Simulation summary

r2SCAN meta-GGA predicts that TmPt₄In in F4̄3m (remark: 4f moments left out) has a magnetic moment of 0.0 μB per atom.
r2SCAN meta-GGA predicts that Y6CoBi2 in P21/c has a magnetic moment of 0.0 μB per atom.
r2SCAN+rVV10 predicts that CdPdF6 in R-3 has a magnetic moment of 0.0 μB per atom.
r2SCAN meta-GGA gives YMoN₃ in Pnma a magnetic moment of 0.0 μB per atom.
r2SCAN+U gives triuranium octoxide (U₃O₈) in C2/m a magnetic moment of 0.0 μB per atom.
r2SCAN meta-GGA gives LaRhPb2 in Cmcm a magnetic moment of 0.0 μB per atom.
r2SCAN+U+rVV10 predicts that BaCoO₂ in P3₁21 has a magnetic moment of 0.0 μB per atom.
r2SCAN meta-GGA predicts that Ba₃Ag₃Sb₂As in R32 has a magnetic moment of 0.0 μB per atom.
r2SCAN meta-GGA predicts that Ag₃RuO₄ in P1̄ has a magnetic moment of 0.4 μB per atom.
DFT (PBE) predicts that Cr₄Mn₃As₃ in I4/mmm has a magnetic moment of 0.0 μB per atom.
r2SCAN meta-GGA predicts that strontium gallium tantalate (Sr₂GaTaO₆) in R3̄ has a magnetic moment of 0.0 μB per atom.
r2SCAN+rVV10 gives Zn4TlAs3 in Amm2 a magnetic moment of 0.0 μB per atom.
r2SCAN meta-GGA gives LuRh₃C in Pm3̄m a magnetic moment of 0.0 μB per atom.
r2SCAN+U predicts that FeI2 in Pnnm has a magnetic moment of 0.0 μB per atom.
DFT (PBE) gives antiperovskite Sc₃InN in Pm3̄m a magnetic moment of 0.0 μB per atom.
r2SCAN meta-GGA gives Na₅Co₃Mn₂O₁₀ in C2/m a magnetic moment of 0.0 μB per atom.
DFT (PBE) gives sodium permanganate (NaMnO₄) in C2/m a magnetic moment of 0.0 μB per atom.
r2SCAN+rVV10 gives Na₂P₃ in C2/m a magnetic moment of 0.0 μB per atom.
r2SCAN meta-GGA gives InPaO₄ in I4₁/amd a magnetic moment of 0.0 μB per atom.
r2SCAN meta-GGA predicts that Al2Si3O8F2 in Cm has a magnetic moment of 0.0 μB per atom.
r2SCAN meta-GGA gives Mg₃SiTe in P4/nmm a magnetic moment of 0.0 μB per atom.
r2SCAN+U predicts that MgV2O4 in Imma has a magnetic moment of 0.0 μB per atom.
r2SCAN+U gives NiTc₂O₅ in Cc a magnetic moment of 0.2 μB per atom.
r2SCAN+rVV10 gives MgV₂O₃ in C2/m a magnetic moment of 0.0 μB per atom.